DFT results

## Ca4Sb2Te (I-42d, No. 122)
r²SCAN and r²SCAN+rVV10 results
ε_inf: 8.80
vibrational part of the static dielectric constant: 8.18
index of refraction (n): 2.97
birefringence: 0.022
R (below E_g): 0.246
electronic contribution to the polarizability: 36.2 Å³ per formula unit

## Sc2P3N7 (P-421m, No. 113)
r2SCAN meta-GGA results
vibrational free energy F_vib at T = 50 K: 104 meV atom⁻¹
vibrational free energy F_vib at T = 100 K: 103 meV atom⁻¹
vibrational free energy F_vib at T = 200 K: 99 meV atom⁻¹
vibrational free energy F_vib at T = 298 K: 89 meV atom⁻¹
vibrational free energy F_vib at T = 600 K: 31 meV atom⁻¹
vibrational free energy F_vib at T = 1000 K: -95 meV atom⁻¹

## Mo3YLiO8 (P3m1, No. 156)
r²SCAN+U and HSE06 results
square of the largest thickness-shear coupling factor k: 0.8 %
maximum clamped-film piezoelectric constant e_31,f: 0.41 C m⁻²
max. energy harvesting FoM: 1.0 GPa

## Ba2PtH6 (Cmce), holes
HSE06 + SOC results
thermoelectric power at 600 K and a carrier density of 1e+18 cm⁻³: 766 μV/K
thermoelectric power at 600 K and a carrier density of 1e+19 cm⁻³: 568 μV/K
thermoelectric power at 600 K and a carrier density of 1e+20 cm⁻³: 369 μV/K
thermoelectric power at 600 K and a carrier density of 1e+21 cm⁻³: 164 μV/K